Q: What does GGA-PBEsol give for orthorhombic Ag2CdGeS2Te2 (Fmm2, #42)?
A: The formation energy is -0.19 eV/atom.

Q: What does BEEF-vdW give for triclinic PSe2S3F (P1, #1) (remark: doubtful: it relaxed to a cell whose proportions differ from the given one's by over 8%)?
A: The volume is 28.7 Å³/atom.